Computed values

[GGA-PBEsol] Ga₅AlP₆ (space group Cm, No. 8), +4.5% equibiaxial strain in (001): longest distance from Ga to its first shell of neighbours = 2.423 Å, strain normal to the (001) plane = -3.314 %
[GGA-PBE] CuGaAsCl (space group I212121), -2.4% biaxial strain in the (100) plane: longest distance from Ga to its first shell of neighbours = 2.614 Å, strain normal to the (100) plane = 2.350 %
[GGA-PBEsol] InGa₅N₄As₂ (space group Cm, No. 8), -3% [010] uniaxial strain: longest distance from Ga to its first shell of neighbours = 2.052 Å, mean transverse strain = 0.894 %
[GGA-PBE] Co₂Cu₂AlGaAs₂ (space group Pm, No. 6), +1.2% equibiaxial strain in (100): longest distance from Ga to its first shell of neighbours = 2.891 Å, strain normal to the (100) plane = -1.423 %
[r2SCAN meta-GGA] InBiGaAlSb₄ (space group Aem2, No. 39), -3% equibiaxial strain in (100): longest distance from Ga to its first shell of neighbours = 2.716 Å, strain normal to the (100) plane = 3.861 %
[GGA-PBE] Sc₄Ga₃BN₈ (space group Pm, No. 6), under 3 GPa: longest distance from Ga to its first shell of neighbours = 2.112 Å, change in volume = -2.069 %
[GGA-PBEsol] InGaAlP₃ (space group Imm2, No. 44): longest distance from Ga to its first shell of neighbours = 2.383 Å
[GGA-PBE] Ag₂Co₂AlGaO₆ (space group Pmm2, No. 25), -1.2% equibiaxial strain in (001) (remark: not the ground state): longest distance from Ga to its first shell of neighbours = 1.945 Å, strain normal to the (001) plane = 0.928 %
[GGA-PBEsol] InGa₅N₆ (space group Cm, No. 8), +3% [100] uniaxial strain: longest distance from Ga to its first shell of neighbours = 2.009 Å, mean transverse strain = -0.790 %
[rVV10] Ga₂AlB₂N₅ (space group Imm2, No. 44), -2.4% equibiaxial strain in (001): longest distance from Ga to its first shell of neighbours = 1.932 Å, strain normal to the (001) plane = 1.705 %
[GGA-PBE] Ag5CuGaSn (space group Pmm2), +0.75% uniaxial strain along [100]: longest distance from Ga to its first shell of neighbours = 2.978 Å, mean transverse strain = -0.264 %
[GGA-PBEsol] ScInGaN₃ (space group Imm2, No. 44), +1.2% equibiaxial strain in (001): longest distance from Ga to its first shell of neighbours = 1.997 Å, strain normal to the (001) plane = -1.636 %